Calculated properties

Task: estimate the r2SCAN molecular dynamics result for one impact of a neutral 15 eV He atom on clean W(100) (target at 0 K, bombarded at normal incidence, line of incidence 0.46 Å from W in the surface plane and 1.80 Å from W 1.5 Å beneath it, depth zero at the highest host atom, negative on the vacuum side) (remark: one trajectory, not a mean).
Answer: substrate kinetic energy E_k at 14.8 fs 0.87 eV, substrate kinetic energy E_k at 17.3 fs 0.87 eV, substrate kinetic energy E_k at 19.9 fs 0.86 eV, substrate kinetic energy E_k at 22.4 fs 0.83 eV, substrate kinetic energy E_k at 27.4 fs 0.76 eV and substrate kinetic energy E_k at 29.8 fs 0.71 eV

Task: estimate the HSE06 hybrid DFT result for wurtzite AlN with Zn on 4.17% of the cation sites and Ti on 4.17% of the cation sites (stress-free, one quasi-random Al44Zn2Ti2N48 cell, single domain) (remark: the same calculation in r2SCAN+rVV10 missed its lab check).
Answer: piezoelectric coefficient d33 5.8 pm/V, piezoelectric coefficient d31 -2.3 pm/V, piezoelectric coefficient d15 -2.5 pm/V and clamped-film piezoelectric coefficient d33,f along c 4.36 pm/V

Q: What does RPBE on rescaled rev-vdW-DF2 geometries give for the Zn_Co defect 0.1 Å beneath the Co/Si-terminated (100) surface of CoSi (remark: the same calculation in rev-vdW-DF2 missed its lab check on pure metals; the clean slab may be magnetic)?
A: The ΔE for host + Zn(s) → host with Zn replacing one Co + Co(s, ferromagnetic) is 0.53 eV.

Task: estimate the HSE06-D3(BJ)//r2SCAN+rVV10 result for the reaction O-H* + HfCp2Cl2 → O-Hf(C5H5)2Cl* + HCl (HfCp2Cl2 = dichlorobis(cyclopentadienyl)hafnium) at a full inhibitor layer of acetylacetone (enol) (bound by Hacac + OH* → C5H7O2* + H2O; 3.3 per nm²), less one molecule per cell, on a-HfO2 (6.7 OH/nm²) (supercell area of 1.19 nm²) (remark: not checked against measurements; a higher saddle may lie on the way; from a constrained structure, not a true saddle; one patch of a glass that a learned potential made; the true top may be higher).
Answer: ΔE_TS (vs. separated reactants) 2.48 eV, E_TS − E_IS, with the adsorbed state as initial state (IS) 3.25 eV and ΔE_TS, inhibited minus uninhibited surface, each at its best site 3.29 eV

Task: estimate the HSE06 hybrid DFT result for Lu,Ta-codoped polar orthorhombic HfO2 (Pca2₁) with 3.12% Lu and 3.12% Ta on the cation sites (at zero stress, single quasirandom Hf30LuTaO64 supercell without domain walls, tensor axes: 1 long axis, 3 along P (P = 0 in fluorite)) (remark: not checked against measurements).
Answer: piezoelectric coefficient d33 -1.6 pm/V, piezoelectric coefficient d31 -4.3 pm/V, piezoelectric coefficient d32 -1.4 pm/V, piezoelectric coefficient d15 -3.5 pm/V, piezoelectric coefficient d24 5.6 pm/V and clamped-film piezoelectric coefficient d33,f along c -3.18 pm/V

Task: estimate the r2SCAN+rVV10 result for the reaction Y-O-H* + Hf(NMe2)4 → Y-O-Hf(NMe2)3* + HNMe2 (next cycle's ligand exchange; following O-H* + YCp3 → O-Y(C5H5)2* + CpH and then O-Y(C5H5)2* + H2O → O-Y(C5H5)(OH)* + CpH and then O-Y(C5H5)(OH)* + H2O → O-Y(OH)2* + CpH; the grafted Y is bonded to three O and one OH of the surface) on α-cristobalite SiO2(101) with 4.9 single silanols per nm² (1.63 nm² cell) (remark: a surface group had already gained or lost an atom, unlike in the equation; the reference surface relaxed to a lower form; the starting fragment isn't quite the equation's).
Answer: R(H-N) in the transition-state geometry, new bond 1.43 angstrom, R(Hf-O) in the transition-state geometry, new bond 2.09 angstrom, d(O–H) at the TS (bond cleaved) 1.12 angstrom, d(Hf–N) at the TS (bond cleaved) 2.25 angstrom and lower bound on ν‡ (imaginary mode, absolute value) 687 cm-1

Q: What does DD-RSH-CAM give for Fe on In's site in ZnInGaO4 (R3m) (remark: this charge state isn't settled)?
A: The Fe–O nearest-neighbour bond length for charge +3 is 1.93 angstrom, the distance of the Fe atom from the lattice site, charge +3 is 0.21 angstrom, the Fe–O nearest-neighbour bond length for charge +1 is 2.00 angstrom, the distance of the Fe atom from the lattice site, charge +1 is 0.12 angstrom, the Fe–O nearest-neighbour bond length for charge 0 is 2.05 angstrom and the distance of the Fe atom from the lattice site, charge 0 is 0.02 angstrom.

Q: What does HSE06 ΔSCF on r2SCAN+rVV10 geometries give for a surface Si atom (bonded to H and 2 Si, and to Ge of the adsorbate; level with the adsorbate-free surface's top heavy atom) beside reacted GeCl4 (split into Cl3Ge (on Si) and Cl (on Si)) on Si(100)-(2×1):H with H–Si–Si–H dimers (0.85 nm⁻² coverage) (remark: its lab check passed, but had no case like this; other products may be lower)?
A: The Si 2p3/2 XPS peak position on a binding-energy scale zeroed at the adsorbate-free surface's vacuum level and calibrated with one measured line is 104.46 eV and the ΔBE(Si 2p3/2) vs. the substrate peak is 0.55 eV.

Task: estimate the rev-vdW-DF2 result for cyclo[C(CHCH3)CHCHCHCH]* to cyclo[C(CHCH2)CHCHCHCH]* + H* over Ni-terminated δ-Ni2Si(100) (axes b < a < c) (remark: not checked against measurements).
Answer: ΔE_r (each adsorbed species calculated separately) 0.17 eV

Q: What does DFT (PBEsol) give for H at the coincidence interface of Ru(0001) with Ti(0001) (one solute atom per 1.01 nm², matched at 16:13 surface cells, rotated by 13.9°, Ti strained by 2.2% and 2.2%) (remark: the same calculation in r2SCAN missed its lab check; an idealized interface, with no sites tried inside the Ti; the conductor would break within itself first)?
A: The Rice-Wang embrittlement energy per solute atom, signed negative for embrittlers and positive for cohesion enhancers, solute ending up on the Ru fracture surface is 0.04 eV.

Task: estimate the HISS result for defect complex of an oxygen vacancy and an added fluorine atom near the a-HfO2/a-InGaZn4O7 heterointerface (1.8 angstroms inside the HfO2 (amorphous) from interface 1) (remark: one site in one model; shallow levels aren't counted).
Answer: stable charge q between the valence and conduction band edges of a-InGaZn4O7 1 e

Task: estimate the r2SCAN+rVV10 result for the reaction Ru(EtCp)2 → C14H17Ru* + H* (by C-H scission; Ru(EtCp)2 = bis(ethylcyclopentadienyl)ruthenium) at a full inhibitor layer of 2,2,6,6-tetramethyl-3,5-heptanedione (enol) (bound by Hthd → C11H19O2* + ½ H2; 1.9 per nm²), less one molecule per cell, on bare Ru(0001) (1.57 nm² cell) (remark: the inhibitors move aside, over an unknown barrier).
Answer: Bader charge of the reacting Ru atom at the transition state 0.07 e, Bader charge of the reacting C atom at the transition state -0.23 e and Bader charge of the reacting H atom at the transition state 0.00 e

Q: What does r2SCAN meta-GGA give for Co_Si–V_Si defect complex in cobalt disilicide (CoSi2) (Fm-3m) (remark: not checked against measurements; its lowest form is 2 × Si vacancy plus Co interstitial; the vibrations may not be converged with the k-points; a lower path may exist)?
A: The harmonic transition state theory (hTST) attempt frequency is 14 THz.

Q: What does PBEsol ΔSCF on HSE06 geometries give for an O atom (bonded to 3 Hf at 2.08 to 2.13 Å; 2.1 Å from the defect's centre; 5.2 Å into the amorphous HfO2 from the interface) at an O vacancy (charge +2; 5.5 Å into the amorphous HfO2 from the interface) in a stack of amorphous HfO2 film on amorphous SiO2 (remark: atoms' shifts narrowly missed their lab check; one small model of the interface)?
A: The O 1s core-level shift relative to the same atom in the defect-free structure is 0.46 eV, the O 1s ΔBE, initial-state part (with defect minus without, same atom) is 0.58 eV and the final-state component of the O 1s CLS vs. the same atom in the defect-free cell is -0.12 eV.

Q: What does r2SCAN+rVV10 give for H/Si0.5Ge0.5(100)-(2×1) (one H per dimer atom) + 13.1 O(ads) per nm² (cell area 1.23 nm²) (remark: a rebuilt layer, which a real surface needn't reach; from a provisional projection; one random arrangement of the alloy)?
A: The pre-modification mean ICOHP of intact back-bonds to Ge and Si at surface Si sites that receive 1 added O is -5.43 eV and the post-modification mean ICOHP of intact back-bonds to Ge and Si at surface Si sites with 1 added O is -5.65 eV.

Q: What does r2SCAN meta-GGA give for Al at the bcc Mo Σ19 (116)[1-10] symmetric tilt boundary (area per solute atom of 0.61 nm²) (remark: only its sign was checked against measurements)?
A: The Rice-Wang ΔW_sep per solute, most favorable free-surface site on either side of the fracture (< 0 embrittling) is -0.58 eV and the areal change in separation energy caused by the solute, for the most favorable site on either fracture surface is -0.15 J/m^2.